Calculations on HCOOH adsorbed on aminated monoclinic HfO2(001), with 3.8 bridging NH2 and 3.8 bridging OH per nm² (coverage 0.95 per nm², intact) with HSE06-D3//r2SCAN+rVV10 (remark: not checked against measurements; the surface is metastable, as it has a lower form; at best metastable, as a reacted form is lower in r2SCAN+rVV10) yield an E_ads (negative for stable adsorption) of -0.89 eV.
Calculations on the gas-phase dissociative ionization e⁻ + Se(tBu)2 → Se(tBu) + tBu⁺ + 2 e⁻ with PBE0-D3(BJ)//ωB97X-D3(BJ) (remark: not checked against measurements) yield a thermochemical threshold at 0 K of 8.98 eV.
With r2SCAN+rVV10 with HSE06 band edges, we obtain for the point defect Nb_Cd in cadmoselite (CdSe) (remark: spin-orbit coupling matters here, and is left out; less sure for a partly filled d or f shell) a (1+/2+) charge transition level above the VBM of 0.67 eV and a (1+/2+) charge transition level below the CBM of 0.92 eV.
With r2SCAN ΔSCF on r2SCAN+rVV10 geometries, we obtain for an N atom (in C4H12NO3Si; bonded to 2 C and Si; accepting an H bond from O) of the adsorbed product of the step O-SiMe2(NMe2)* + O3 → O-SiMe(NMe2)(OOOMe)* (earlier: SiMe2(NMe2)2 binds at O-H and loses NMe2 as HNMe2) on α-cristobalite SiO2(101) with 4.9 single silanols per nm² (coverage 0.61 per nm²) (remark: its lab check passed, but had no case like this; the product may have lower forms) a N 1s core-level binding energy (CLBE, from the surface's pre-adsorption vacuum level, aligned to one measured peak) of 404.50 eV.
With transition-state theory on r2SCAN+rVV10, we obtain for the reaction AsH2C(CH3)3(g) + CH3* → AsHC(CH3)3* + CH4(g) (exchange with a surface group; the molecule's H atom bonds to the surface group's C atom, and the rest of the molecule stays on the surface) at a surface Ga atom on otherwise pristine mixed-dimer GaP(001)(2×4) (a neighbouring P bears H, 2.36 nm² cell) (remark: not checked against measurements; the barrier may be largely the molecule's release from another site) a base-10 logarithm of the forward reaction rate constant (s⁻¹) from the adsorbed complex at 400 °C of -1.1, a base-10 logarithm of the forward reaction rate constant (s⁻¹) from the adsorbed complex at 550 °C of 1.3 and a base-10 logarithm of the forward reaction rate constant (s⁻¹) from the adsorbed complex at 700 °C of 3.0.
With DFT (r2SCAN), we obtain for an O atom (bonded to 4 In; 3.10 Å from the defect) at interstitial H (charge -1; as a hydroxyl; nearest metals In at 2.4 Å, In at 2.6 Å, Zn at 2.7 Å, Zn at 2.7 Å and In at 2.8 Å) in a-In-Zn-O (cation ratio In:Zn = 2:1) (remark: not checked against measurements; a learned potential made the glass; it may ionize in a larger cell; metals trap two of the electrons, and in HSE06 such forms are almost never as stable as charge +1; without the cell's charged background, about 0.2 eV higher per unit of positive charge; with the core hole its sign may differ) an initial-state ΔBE(O 1s) vs. the O mean in the defect-free film of 0.10 eV and a change in the atom's initial-state O 1s binding energy on introducing the defect of -0.15 eV.
With rev-vdW-DF2, we obtain for an ordered monolayer of the phosphonic acid C12H27O3P (R-PO(OH)2 → RPO3H* + ½ H2, R = dodecyl) on Re(0001) (clean surface) (remark: this kind of calculation missed its lab check) an optimal packing density among 3.81, 4.36 and 5.08 (lowest energy per molecule) of 4.36 molecules/nm².
With rev-vdW-DF2, we obtain for Ti(CH3)Cl3 adsorbed on Al-terminated Al3Ti(110) precovered with 10.0 Cl per nm² (1.4 nm² cell) (remark: the surface itself rearranges; an adsorbed state may be short-lived; the layer has a lower arrangement that the search missed; may include a further rebuilding of the surface) a q_ads (Bader) of 0.00 e, an adsorption-induced work function change of -0.20 eV and a top harmonic vibrational frequency of the adsorbed species of 3027 cm^-1.